Calculated properties

When Hf on La's site next to a vacancy of La in hexagonal La2O3 (P-3m1) (charge +1, spin 1/2, about C1 symmetry, nucleus: La with 8 O at 2.29 to 2.95 Å, 2.79 Å from the atom with the most spin) is calculated with r2SCAN on HSE06 geometries (remark: a lower, rearranged state exists; the isotropic part lacks core polarization), the isotropic hyperfine constant a_iso of ¹³⁹La is -8.91 MHz and the axial component T of the ¹³⁹La A-tensor (A∥ = a_iso + 2T) is 3.00 MHz.

When the La–N complex (La_{Zr}–N_{O}) in ordered Hf0.5Zr0.5O2 (#7) (polar orthorhombic phase, Hf and Zr in alternate (001) planes, charge +1, spin 1/2, on the O site with 2 Hf and 2 Zr at a mean 2.19 Å, about C1 symmetry, nucleus: La with 7 O at 2.26 to 2.73 Å and 1 N at 2.67 Å, part of the defect, 2.67 Å from the atom with the most spin) is calculated with r2SCAN on HSE06 geometries (remark: the isotropic part lacks core polarization), the isotropic hyperfine constant a_iso of ¹³⁹La is -11.5 MHz and the axial component T of the ¹³⁹La A-tensor (A∥ = a_iso + 2T) is -2.96 MHz.